- anatase VO<sub>2</sub> (space group I4<sub>1</sub>/amd, tetragonal), at the lattice parameters of NbO<sub>2</sub>: DFT (PBE) largest single-site spin moment (m<sub>max</sub>) 1.113 Bohr magnetons